Calculated properties

noncentrosymmetric orthorhombic Pca2₁ polymorph of ZrO2, coherently strained (001) film, -3% biaxial, single ferroelectric domain, 1-axis long, 3-axis parallel to the fluorite-referenced polarization
functional: LDA
remark: not checked against measurements; functionals disagree widely
piezoelectric stress constant e33: -0.85 C/m²

wurtzite GaN with Li on 2.08% of the cation sites and Si on 4.17% of the cation sites, stress-free, one quasi-random Ga45Si2LiN48 cell, single domain
functional: r²SCAN
remark: not checked against measurements
piezoelectric stress constant e33: 0.74 C/m²
piezoelectric stress constant e31: -0.41 C/m²
piezoelectric stress constant e15: -0.28 C/m²
effective thin-film piezoelectric coefficient e31,f: -0.58 C/m²

wurtzite AlN with 8.33% Ca and 8.33% Hf on the cation sublattice, (0001) growth plane, -3% biaxial strain, one quasi-random Al40Ca4Hf4N48 simulation cell, free of domain walls
functional: r2SCAN+rVV10
remark: not checked against measurements
piezoelectric stress constant e33: 1.06 C/m²
piezoelectric stress constant e31: -0.75 C/m²
piezoelectric stress constant e15: -0.59 C/m²
effective thin-film piezoelectric coefficient e31,f: -1.11 C/m²

ZrO2:Ge (Pca2₁, Ge on 6.25% of cation sites), one Zr30Ge2O64 quasi-random supercell as a single-domain (001) film, equibiaxial strain of +1%, Voigt axes set with 1 on the long axis and 3 on the polarization vector counted from the fluorite structure
functional: r²SCAN
remark: not checked against measurements
piezoelectric stress constant e33: -1.97 C/m²
piezoelectric stress constant e31: -2.83 C/m²
piezoelectric stress constant e32: -1.98 C/m²
piezoelectric stress constant e15: -0.52 C/m²
piezoelectric stress constant e24: 0.88 C/m²

wurtzite-structure AlN with 50% of its cation sites occupied by Y, zero external stress, random alloy modelled by one Al24Y24N48 SQS, no domain walls
functional: r2SCAN+rVV10
remark: not checked against measurements
piezoelectric stress constant e33: 2.64 C/m²
piezoelectric stress constant e31: -0.77 C/m²
piezoelectric stress constant e15: -0.28 C/m²
effective thin-film piezoelectric coefficient e31,f: -2.51 C/m²

wz-GaN with Si and compensating vacancies on 6.25% and 2.08% of the cation lattice sites, respectively, zero external stress, random alloy modelled by one Ga44Si3N48 SQS, no domain walls
functional: r2SCAN+rVV10
remark: not checked against measurements
piezoelectric stress constant e33: 0.81 C/m²
piezoelectric stress constant e31: -0.42 C/m²
piezoelectric stress constant e15: -0.31 C/m²
effective thin-film piezoelectric coefficient e31,f: -0.62 C/m²

wurtzite-structure AlN with 8.33% of its cation sites occupied by Gd, (0001) growth plane, +1% biaxial strain, one quasi-random Al44Gd4N48 simulation cell, free of domain walls
functional: r²SCAN
remark: not checked against measurements
piezoelectric stress constant e33: 1.76 C/m²
piezoelectric stress constant e31: -0.56 C/m²
piezoelectric stress constant e15: -0.26 C/m²
effective thin-film piezoelectric coefficient e31,f: -1.18 C/m²

wurtzite AlN with B on 16.7% of the cation sites, (0001) film at -1% biaxial strain, one quasi-random Al40B8N48 cell, single domain
functional: r2SCAN+rVV10
remark: not checked against measurements; functionals disagree widely
piezoelectric stress constant e33: 0.75 C/m²

wurtzite AlN with 25% Mg and 12.5% Ta on the cation sublattice, (0001) growth plane, +1% biaxial strain, one quasi-random Al30Mg12Ta6N48 simulation cell, free of domain walls
functional: r2SCAN+rVV10
remark: not checked against measurements
piezoelectric stress constant e33: 2.39 C/m²
piezoelectric stress constant e31: -0.51 C/m²
piezoelectric stress constant e15: -0.20 C/m²
effective thin-film piezoelectric coefficient e31,f: -1.84 C/m²

wurtzite GaN with 25% Sr and 25% Zr on the cation sublattice, zero external stress, random alloy modelled by one Ga24Sr12Zr12N48 SQS, no domain walls
functional: HSE06
remark: not checked against measurements
piezoelectric stress constant e33: 1.77 C/m²
piezoelectric stress constant e31: -0.32 C/m²
piezoelectric stress constant e15: -0.24 C/m²
effective thin-film piezoelectric coefficient e31,f: -1.36 C/m²

HfO2:Si (Pca2₁, Si on 6.25% of cation sites), one Hf30Si2O64 quasi-random supercell as a single-domain (111) film, equibiaxial strain of -1%, Voigt axes set with 1 on the long axis and 3 on the polarization vector counted from the fluorite structure
functional: r²SCAN
remark: not checked against measurements; the polar phase is strongly distorted
piezoelectric stress constant e33: -1.71 C/m²
piezoelectric stress constant e31: -2.23 C/m²
piezoelectric stress constant e32: -1.32 C/m²
piezoelectric stress constant e15: -0.47 C/m²
piezoelectric stress constant e24: 0.86 C/m²

strontium-doped HfO2 in the polar Pca2_1 phase, Sr on 3.12% of cation sites with compensating V_O on 1.56% of O sites, one Hf31SrO63 quasi-random supercell as a single-domain (111) film, equibiaxial strain of +1%, Voigt axes set with 1 on the long axis and 3 on the polarization vector counted from the fluorite structure
functional: r2SCAN+rVV10
remark: not checked against measurements
piezoelectric stress constant e33: -1.32 C/m²
piezoelectric stress constant e31: -1.77 C/m²
piezoelectric stress constant e32: -1.56 C/m²
piezoelectric stress constant e15: -0.32 C/m²
piezoelectric stress constant e24: 0.53 C/m²

wurtzite AlN with 16.7% Zn and 16.7% Si on the cation sublattice, (0001) growth plane, -3% biaxial strain, one quasi-random Al32Zn8Si8N48 simulation cell, free of domain walls
functional: r²SCAN
remark: not checked against measurements
piezoelectric stress constant e33: 0.70 C/m²
piezoelectric stress constant e31: -0.72 C/m²
piezoelectric stress constant e15: -0.51 C/m²
effective thin-film piezoelectric coefficient e31,f: -0.89 C/m²

HfO2:C (Pca2₁, C on 3.12% of cation sites), fully relaxed, one Hf31CO64 special quasirandom structure (SQS), single-domain, x_1 along the long axis and x_3 along P, with P referenced to fluorite
functional: r2SCAN+rVV10
remark: not checked against measurements
piezoelectric stress constant e33: -1.07 C/m²
piezoelectric stress constant e31: -1.41 C/m²
piezoelectric stress constant e32: -1.28 C/m²
piezoelectric stress constant e15: -0.22 C/m²
piezoelectric stress constant e24: 0.53 C/m²

wurtzite ZnO with Mg on 33.3% of the cation sites, (0001) film at -2% biaxial strain, one quasi-random Zn32Mg16O48 cell, single domain
functional: PBEsol
remark: not checked against measurements
piezoelectric stress constant e33: 1.10 C/m²
piezoelectric stress constant e31: -0.73 C/m²
piezoelectric stress constant e15: -0.56 C/m²
effective thin-film piezoelectric coefficient e31,f: -1.25 C/m²

samarium-doped HfO2 in the polar Pca2_1 phase, Sm on 6.25% of cation sites with compensating V_O on 1.56% of O sites, fully relaxed, one Hf30Sm2O63 special quasirandom structure (SQS), single-domain, x_1 along the long axis and x_3 along P, with P referenced to fluorite
functional: r2SCAN+rVV10
remark: not checked against measurements
piezoelectric stress constant e33: -1.47 C/m²
piezoelectric stress constant e31: -1.48 C/m²
piezoelectric stress constant e32: -1.49 C/m²
piezoelectric stress constant e15: -0.22 C/m²
piezoelectric stress constant e24: 0.60 C/m²

wurtzite AlN with Mg on 16.7% of the cation sites and Si on 16.7% of the cation sites, (0001) film at +2% biaxial strain, one quasi-random Al32Mg8Si8N48 cell, single domain
functional: r²SCAN
remark: not checked against measurements
piezoelectric stress constant e33: 1.79 C/m²
piezoelectric stress constant e31: -0.44 C/m²
piezoelectric stress constant e15: -0.15 C/m²
effective thin-film piezoelectric coefficient e31,f: -1.05 C/m²

gallium-doped Hf0.5Zr0.5O2 in the polar Pca2_1 phase, Ga on 6.25% of cation sites with compensating V_O on 1.56% of O sites, one Hf15Zr15Ga2O63 quasi-random supercell as a single-domain (111) film, equibiaxial strain of 0%, Voigt axes set with 1 on the long axis and 3 on the polarization vector counted from the fluorite structure
functional: r²SCAN
remark: not checked against measurements
piezoelectric stress constant e33: -1.18 C/m²
piezoelectric stress constant e31: -1.85 C/m²
piezoelectric stress constant e32: -1.62 C/m²
piezoelectric stress constant e15: -0.31 C/m²
piezoelectric stress constant e24: 0.87 C/m²

yttrium-doped Hf0.5Zr0.5O2 in the polar Pca2_1 phase, Y on 6.25% of cation sites with compensating V_O on 1.56% of O sites, one Hf15Zr15Y2O63 quasi-random supercell as a single-domain (111) film, equibiaxial strain of +2%, Voigt axes set with 1 on the long axis and 3 on the polarization vector counted from the fluorite structure
functional: r2SCAN+rVV10
remark: not checked against measurements
piezoelectric stress constant e33: -1.33 C/m²
piezoelectric stress constant e31: -2.12 C/m²
piezoelectric stress constant e32: -1.86 C/m²
piezoelectric stress constant e15: -0.31 C/m²
piezoelectric stress constant e24: 0.70 C/m²

wurtzite GaN with 12.5% Li and 25% Hf on the cation sublattice, zero external stress, random alloy modelled by one Ga30Hf12Li6N48 SQS, no domain walls
functional: r2SCAN+rVV10
remark: not checked against measurements
piezoelectric stress constant e33: 2.76 C/m²
piezoelectric stress constant e31: -0.52 C/m²
piezoelectric stress constant e15: -0.20 C/m²
effective thin-film piezoelectric coefficient e31,f: -2.34 C/m²

wurtzite GaN with Sc on 41.7% of the cation sites, with the dopants confined to every second basal plane, stress-free, Ga28Sc20N48 cell, single domain
functional: PBEsol
remark: not checked against measurements
piezoelectric stress constant e33: 1.44 C/m²
piezoelectric stress constant e31: -0.40 C/m²
piezoelectric stress constant e15: -0.30 C/m²
effective thin-film piezoelectric coefficient e31,f: -1.17 C/m²

wurtzite AlN with Li on 8.33% of the cation sites and Hf on 16.7% of the cation sites, stress-free, one quasi-random Al36Hf8Li4N48 cell, single domain
functional: LDA
remark: not checked against measurements
piezoelectric stress constant e33: 2.62 C/m²
piezoelectric stress constant e31: -0.68 C/m²
piezoelectric stress constant e15: -0.41 C/m²
effective thin-film piezoelectric coefficient e31,f: -2.20 C/m²

Pca2₁ Hf0.5Zr0.5O2 with Ge on 6.25% and Ti on 6.25% of the cation sites, fully relaxed, one Hf14Zr14Ge2Ti2O64 special quasirandom structure (SQS), single-domain, x_1 along the long axis and x_3 along P, with P referenced to fluorite
functional: LDA
remark: not checked against measurements; functionals disagree widely
piezoelectric stress constant e33: -2.15 C/m²

polar orthorhombic (Pca21) ZrO2 with Sc on 12.5% of the cation sites and F on 6.25% of the anion sites, stress-free, one quasi-random Zr28Sc4O60F4 cell, single domain, axis 1 the long one and 3 along the polarization as counted from fluorite
functional: PBEsol
remark: not checked against measurements
piezoelectric stress constant e33: -1.25 C/m²
piezoelectric stress constant e31: -1.42 C/m²
piezoelectric stress constant e32: -1.61 C/m²
piezoelectric stress constant e15: -0.29 C/m²
piezoelectric stress constant e24: 0.62 C/m²

wurtzite GaN with Gd on 16.7% of the cation sites, (0001) film at +2% biaxial strain, one quasi-random Ga40Gd8N48 cell, single domain
functional: LDA
remark: not checked against measurements
piezoelectric stress constant e33: 1.69 C/m²
piezoelectric stress constant e31: -0.46 C/m²
piezoelectric stress constant e15: -0.24 C/m²
effective thin-film piezoelectric coefficient e31,f: -1.14 C/m²

lutetium-doped ZrO2 in the polar Pca2_1 phase, Lu on 6.25% of cation sites with compensating V_O on 1.56% of O sites, one Zr30Lu2O63 quasi-random supercell as a single-domain (111) film, equibiaxial strain of +2%, Voigt axes set with 1 on the long axis and 3 on the polarization vector counted from the fluorite structure
functional: r2SCAN+rVV10
remark: not checked against measurements
piezoelectric stress constant e33: -1.27 C/m²
piezoelectric stress constant e31: -2.02 C/m²
piezoelectric stress constant e32: -1.99 C/m²
piezoelectric stress constant e15: -0.27 C/m²
piezoelectric stress constant e24: 0.80 C/m²

wurtzite Al0.75Sc0.25N with 2.08% Zn and 2.08% Zr on the cation sublattice, zero external stress, random alloy modelled by one Al34Sc12ZrZnN48 SQS, no domain walls
functional: LDA
remark: not checked against measurements
piezoelectric stress constant e33: 2.48 C/m²
piezoelectric stress constant e31: -0.77 C/m²
piezoelectric stress constant e15: -0.31 C/m²
effective thin-film piezoelectric coefficient e31,f: -2.27 C/m²

wurtzite AlN with Ca on 16.7% of the cation sites and Zr on 16.7% of the cation sites, (0001) film at -1% biaxial strain, one quasi-random Al32Ca8Zr8N48 cell, single domain
functional: PBEsol
remark: not checked against measurements
piezoelectric stress constant e33: 1.69 C/m²
piezoelectric stress constant e31: -0.81 C/m²
piezoelectric stress constant e15: -0.42 C/m²
effective thin-film piezoelectric coefficient e31,f: -1.72 C/m²

wurtzite ZnO with 8.33% Na and 8.33% Ga on the cation sublattice, zero external stress, random alloy modelled by one Zn40Na4Ga4O48 SQS, no domain walls
functional: r²SCAN
remark: not checked against measurements
piezoelectric stress constant e33: 1.26 C/m²
piezoelectric stress constant e31: -0.56 C/m²
piezoelectric stress constant e15: -0.46 C/m²
effective thin-film piezoelectric coefficient e31,f: -1.24 C/m²

wurtzite-structure AlN with 12.5% of its cation sites occupied by B, zero external stress, random alloy modelled by one Al42B6N48 SQS, no domain walls
functional: PBEsol
remark: not checked against measurements
piezoelectric stress constant e33: 1.43 C/m²
piezoelectric stress constant e31: -0.57 C/m²
piezoelectric stress constant e15: -0.25 C/m²
effective thin-film piezoelectric coefficient e31,f: -1.00 C/m²

wurtzite GaN with Li on 2.08% of the cation sites and Hf on 4.17% of the cation sites, stress-free, one quasi-random Ga45Hf2LiN48 cell, single domain
functional: r2SCAN+rVV10
remark: not checked against measurements
piezoelectric stress constant e33: 0.93 C/m²
piezoelectric stress constant e31: -0.45 C/m²
piezoelectric stress constant e15: -0.30 C/m²
effective thin-film piezoelectric coefficient e31,f: -0.72 C/m²

Hf0.5Zr0.5O2:Ge (Pca2₁, Ge on 6.25% of cation sites), one Hf15Zr15Ge2O64 quasi-random supercell as a single-domain (001) film, equibiaxial strain of 0%, Voigt axes set with 1 on the long axis and 3 on the polarization vector counted from the fluorite structure
functional: LDA
remark: not checked against measurements
piezoelectric stress constant e33: -1.76 C/m²
piezoelectric stress constant e31: -1.82 C/m²
piezoelectric stress constant e32: -1.72 C/m²
piezoelectric stress constant e15: -0.29 C/m²
piezoelectric stress constant e24: 0.85 C/m²